Compound	Symmetry	Case	Theory	Result
ZnPb4SeTe4	#160	-	r²SCAN	crystal density 6.080 g cm⁻³; average nearest-neighbor distance 2.900 angstrom; cell length a 4.380 angstrom; length of lattice vector c 73.17 angstrom; mean bond length between the Pb site and its 4 nearest neighbours 3.149 angstrom
LuAlB2O6	R-3	+2.4% biaxial strain in the (0001) plane, other dimensions held	MACE-MPA-0 (machine-learned potential)	ΔE vs. the undeformed cell 16.47 meV atom⁻¹; mean in-plane normal stress in the tension-positive convention 10.86 GPa